Within rev-vdW-DF2, CH₂CHC adsorbed on the Rh (111) facet is found to have a shortest C-Rh distance (adsorbate C, surface Rh) of 1.97 Å, a longest C-C bond length in the adsorbate of 1.48 Å and a C–H bond distance in the adsorbate of 1.10 Å.